Compound	Symmetry	System	Theory	Remark	Result
hexagonal ZrO	P-62m, hexagonal	[0001], [1-100] shear strain component = +5.4%	r2SCAN+rVV10	-	density of electronic states g(E) within roughly 0.2 eV on either side of the Fermi level 0.032 states/eV per atom; strain energy E_s 16.67 meV/atom; σ_shear 7.720 GPa
Fe4Co5	I4/mmm, tetragonal	lattice fixed to that of Fe4Pd5	r2SCAN	without LO-TO splitting	highest optical phonon frequency at Γ 185 1/cm
LiBiS2	R-3m, rhombohedral	+1.5% isotropic strain within the (0001) plane	evGW@r2SCAN	-	computed minimum direct band gap 2.155 eV
GdCuO2	P6_3/mmc, hexagonal	-3% isotropic strain within the (0001) plane	PBEsol+D3	-	largest local magnetic moment (spin contribution) 6.974 Bohr magnetons
La2TaNb3Ru6	I4mm, tetragonal	-	HSE03	-	computed bandgap energy 0.00 eV
CoPdAg2In	P3m1, trigonal	-	mBEEF	-	V/N 18.2 Å^3/atom
Zr3Ir2CuAl3	P-62m, hexagonal	-	LDA	doubtful: it includes the strain energy of another functional's geometry	E_f -0.76 eV per atom
InGa3P3As	Amm2, orthorhombic	uniaxial [001] strain of -0.5%	HSE06	-	cell length a 3.982 Å; lattice parameter b 7.976 Å; cell parameter along the c axis 11.21 Å; theoretical density 4.585 g cm⁻³; average distance from each atom to its closest neighbor 2.395 Å; shortest center-to-vertex distance in the As coordination polyhedron 2.467 Å
TaMo3CN	Imm2, orthorhombic	-	r2SCAN+SOC	-	computed bandgap energy 0.00 eV
Y3CuIn2Al3	P-62m, hexagonal	-	BLYP	-	E_f -0.48 eV per atom
ZrHfS3Te	P3m1, trigonal	-	rVV10	-	bulk elastic modulus 35 GPa
AgCuZnGeTe4	I-4, tetragonal	-1.5% isotropic strain within the (001) plane	r2SCAN	without LO-TO splitting	highest optical phonon frequency at Γ 223 1/cm
ordered MgSb0.5As1.5	C2, monoclinic	-	r2SCAN	-	CBM effective mass 0.25 m_e
La4Se3S	Pm-3m	-	r2SCAN	-	V/N 27.8 Å^3/atom
W5Mo	Cmmm	-	HSE06	-	E_f 0.00 eV per atom
L10 CrPt	P4/mmm	-	HSE12	-	magnetic moment 0.00 μ_B/atom
Ga2Al2BSb5	R3m, rhombohedral	-	r2SCAN-L	-	V/N 27.0 Å^3/atom
TiAgAl5	P4/mmm, tetragonal	-	r2SCAN	-	density of electronic states g(E) within roughly 0.2 eV on either side of the Fermi level 0.348 states/eV per atom
ordered HfS0.5Se1.5	Pm, monoclinic	-	r2SCAN	-	CBM effective mass 0.50 m_e
Be3HgZn2Te6	P3m1, trigonal	-	PBEsol	-	hole effective mass (harmonic mean over directions) 0.346 m_e; Hill shear modulus 26.71 GPa; Young's modulus (Voigt–Reuss–Hill average) 68.41 GPa; C11 85.55 GPa; C12 33.98 GPa
HgZnSe2	P3m1	-	LDA	doubtful: it includes the strain energy of another functional's geometry	E_f -0.37 eV per atom
Be2Cd3STe4	Imm2, orthorhombic	-	HSE06	-	theoretical density 5.447 g cm⁻³; average distance from each atom to its closest neighbor 2.452 Å; cell length a 4.236 Å; lattice parameter b 21.14 Å; cell parameter along the c axis 6.113 Å; mean shortest distance from Be to any other atom 2.105 Å
Pt8NiPd	P4/m, tetragonal	-1.6% isotropic strain within the (001) plane	r2SCAN	doubtful: the cells may be in different spin or electronic states, so their differences needn't come from the stated change	density of electronic states g(E) within roughly 0.2 eV on either side of the Fermi level 1.222 states/eV per atom; spin polarisation near the Fermi level -8.34 %; largest local magnetic moment (spin contribution) 1.093 Bohr magnetons; strain energy E_s 4.430 meV/atom; average in-plane normal stress (+ tensile, − compressive) -4.335 GPa
Co4N	Pm-3m, cubic	+0.8% isotropic strain within the (001) plane	SevenNet-l3i5 (machine-learned potential)	-	V/N 10.4 Å^3/atom